Q: What does r²SCAN+rVV10 give for a surface W atom (bonded to 10 W, and to O and C of the adsorbate; level with the adsorbate-free surface's top heavy atom; one of 3 alike) beside intact adsorbed tricarbonyl(2,3-dimethylbutadiene)ruthenium on clean W(110) (0.88 nm⁻² coverage) (remark: at best metastable, as a reacted form is lower)?
A: The shortest bond length W-W is 2.68 Å, the longest bond length W-W is 3.22 Å, the bond length W-O (to the adsorbate) is 2.15 Å and the bond length W-C (to the adsorbate) is 2.21 Å.